Computed values

[PBEsol] Hg [P6/mmm], neutral Hg vacancy (14-fold site), 27-atom cell: mean outward relaxation of the nearest neighbours around the defect = -0.042 Å, maximum host-atom displacement Δr_max = 0.196 Å
[PBEsol] indium iron oxide InFe3O6 [R3], neutral Fe vacancy (V_Fe) (site 2 of 3), supercell size: 40 atoms: mean outward relaxation of the nearest neighbours around the defect = 0.124 Å, maximum host-atom displacement Δr_max = 0.139 Å
[PBEsol] Ba2 O8 P2 Sr1 [R-3m], neutral Ba vacancy (V_Ba), supercell size: 26 atoms: mean outward relaxation of the nearest neighbours around the defect = 0.032 Å, maximum host-atom displacement Δr_max = 0.199 Å
[PBEsol] hafnium platinum silicide HfPtSi [Pnma], neutral Hf vacancy (V_Hf), supercell size: 24 atoms: mean outward relaxation of the nearest neighbours around the defect = -0.029 Å, maximum host-atom displacement Δr_max = 0.134 Å
[PBE] gallium aluminum phosphide Ga2AlP3 [P3m1], neutral P vacancy (V_P) (next to 3 Al and 1 Ga), supercell size: 24 atoms: mean outward relaxation of the nearest neighbours around the defect = -0.134 Å, maximum host-atom displacement Δr_max = 0.441 Å
[r2SCAN] B20 MnSi [P213], neutral antisite Si on the Mn sublattice (Si_Mn), supercell size: 32 atoms: mean outward relaxation of the nearest neighbours around the defect = 0.023 Å, maximum host-atom displacement Δr_max = 0.162 Å
[PBEsol] hexagonal InGaO3 [P63/mmc], neutral antisite Ga on the In sublattice (Ga_In), supercell size: 30 atoms: mean outward relaxation of the nearest neighbours around the defect = -0.132 Å, maximum host-atom displacement Δr_max = 0.133 Å
[PBEsol] lanthanum yttrium niobium oxide LaYNb2O8 [C2], neutral antisite Y on the Nb sublattice (Y_Nb) (site 1 of 2), supercell size: 24 atoms: mean outward relaxation of the nearest neighbours around the defect = 0.274 Å, maximum host-atom displacement Δr_max = 0.331 Å
[PBEsol] WMoN2 [P3m1], neutral W vacancy (site 1 of 2), 32-atom cell: mean outward relaxation of the nearest neighbours around the defect = 0.027 Å, maximum host-atom displacement Δr_max = 0.181 Å
[r2SCAN] wollastonite (CaSiO3) [P-1], neutral O vacancy (site 1 of 9), 30-atom cell: mean outward relaxation of the nearest neighbours around the defect = -0.262 Å, maximum host-atom displacement Δr_max = 0.299 Å
[PBE] CuPt-ordered InP0.5As0.5, neutral As vacancy (V_As), supercell size: 28 atoms: mean outward relaxation of the nearest neighbours around the defect = -0.223 Å, maximum host-atom displacement Δr_max = 0.466 Å
[r2SCAN] monoclinic InTaO4, neutral In vacancy (V_In), supercell size: 24 atoms: mean outward relaxation of the nearest neighbours around the defect = 0.147 Å, maximum host-atom displacement Δr_max = 0.341 Å
[r2SCAN] Cu2Cd3Sn3O8 [C2], neutral Sn vacancy (site 1 of 2), 32-atom cell: mean outward relaxation of the nearest neighbours around the defect = 0.324 Å, maximum host-atom displacement Δr_max = 1.748 Å
[LDA] K3TaSb2O9 [P-3m1], neutral O vacancy (next to 2 Sb), 30-atom cell: mean outward relaxation of the nearest neighbours around the defect = -0.030 Å, maximum host-atom displacement Δr_max = 0.099 Å
[PBE] cubic BaZrO3 [Pm-3m], neutral Zr vacancy, 40-atom cell: mean outward relaxation of the nearest neighbours around the defect = 0.099 Å, maximum host-atom displacement Δr_max = 0.141 Å
[PBE] titanium niobium silicide TiNbSi4 [Amm2], neutral Si vacancy (V_Si) (site 2 of 4), supercell size: 30 atoms: mean outward relaxation of the nearest neighbours around the defect = -0.062 Å, maximum host-atom displacement Δr_max = 0.275 Å
[PBEsol] Mg14SnSb [Amm2], neutral Sb-on-Mg antisite (site 4 of 7), 32-atom cell: mean outward relaxation of the nearest neighbours around the defect = -0.003 Å, maximum host-atom displacement Δr_max = 0.064 Å
[PBE] LaAlO3 [I4/mcm], neutral O vacancy (site 1 of 2), 40-atom cell: mean outward relaxation of the nearest neighbours around the defect = 0.009 Å, maximum host-atom displacement Δr_max = 0.071 Å
[PBEsol] intermetallic Au2Ag [P-3m1], neutral Au vacancy (V_Au), supercell size: 27 atoms: mean outward relaxation of the nearest neighbours around the defect = -0.049 Å, maximum host-atom displacement Δr_max = 0.055 Å
[PBE] magnesium zinc oxide MgZn2O3 [P3m1], neutral O vacancy (V_O) (next to 4 Zn), biaxially strained by +0.75% in the (0001) plane ({111} in cubic notation), cell of 24 atoms: mean outward relaxation of the nearest neighbours around the defect = -0.157 Å, maximum host-atom displacement Δr_max = 0.250 Å
[PBEsol] ordered Zr0.5Ti0.5Si2 [P2/c], neutral Si vacancy (V_Si) (next to 5 Si, 1 Ti and 4 Zr), supercell size: 36 atoms: mean outward relaxation of the nearest neighbours around the defect = 0.000 Å, maximum host-atom displacement Δr_max = 0.150 Å
[PBE] zinc-blende ZnO, neutral Zn vacancy (V_Zn), supercell size: 32 atoms: mean outward relaxation of the nearest neighbours around the defect = 0.223 Å, maximum host-atom displacement Δr_max = 0.223 Å
[PBEsol] calcium zinc phosphide CaZn2P2 [P-3m1], neutral Zn vacancy (V_Zn), supercell size: 30 atoms: mean outward relaxation of the nearest neighbours around the defect = -0.004 Å, maximum host-atom displacement Δr_max = 0.115 Å
[PBE] Ge3 Si2 Sn1 [P3m1], neutral antisite Ge on the Si sublattice (Ge_Si) (site 2 of 2), supercell size: 24 atoms: mean outward relaxation of the nearest neighbours around the defect = 0.041 Å, maximum host-atom displacement Δr_max = 0.047 Å
[rev-vdW-DF2] Mo1 Se1 Te3 W1 [P3m1], neutral Te vacancy (V_Te) (site 2 of 3), supercell size: 24 atoms: mean outward relaxation of the nearest neighbours around the defect = -0.088 Å, maximum host-atom displacement Δr_max = 0.113 Å
[PBE+D3(BJ)] Nb1 S2 Se2 W1 [P-6m2], neutral antisite W on the Nb sublattice (W_Nb), supercell size: 24 atoms: mean outward relaxation of the nearest neighbours around the defect = -0.036 Å, maximum host-atom displacement Δr_max = 0.066 Å
[PBE+D3(BJ)] ordered WS1.5Se0.5 [P3m1], neutral W vacancy (V_W) (next to 3 S and 3 Se), supercell size: 24 atoms: mean outward relaxation of the nearest neighbours around the defect = -0.041 Å, maximum host-atom displacement Δr_max = 0.119 Å
[PBE] tantalum niobium phosphide TaNb2P3 [P-6m2], neutral P vacancy (V_P) (next to 3 Nb and 3 Ta), supercell size: 24 atoms: mean outward relaxation of the nearest neighbours around the defect = 0.011 Å, maximum host-atom displacement Δr_max = 0.050 Å
[PBEsol] Ge1 N4 Si2 [Pm], neutral Si vacancy (V_Si) (site 1 of 4), supercell size: 28 atoms: mean outward relaxation of the nearest neighbours around the defect = 0.127 Å, maximum host-atom displacement Δr_max = 0.198 Å
[PBE+D3(BJ)] Mo1 S3 Se1 W1 [P3m1], neutral S vacancy (V_S) (site 2 of 3), supercell size: 24 atoms: mean outward relaxation of the nearest neighbours around the defect = -0.029 Å, maximum host-atom displacement Δr_max = 0.036 Å
[PBEsol] ZrTiO4 [Pnc2], neutral Ti vacancy, 24-atom cell: mean outward relaxation of the nearest neighbours around the defect = 0.324 Å, maximum host-atom displacement Δr_max = 0.600 Å
[PBEsol] ordered Sn0.2Ge0.2Si0.6 [R3m], neutral Si vacancy (V_Si) (site 5 of 6), supercell size: 30 atoms: mean outward relaxation of the nearest neighbours around the defect = -0.235 Å, maximum host-atom displacement Δr_max = 0.582 Å